Computed values

Within HSE06 on r2SCAN+rVV10 geometries, a free-standing (110) film of 2 cation layers cut from tetragonal (P42/nmc) HfO2 (indexed on a 3.6 × 3.6 × 5.2 Å cell, with 2 H2O taken up on each face per 26 Å² cell) (remark: not checked against measurements; sensitive to the arrangement of H; the k-mesh can miss a band edge) is found to have an electron affinity (from the bulk band edge, mean of both faces) of 0.24 eV.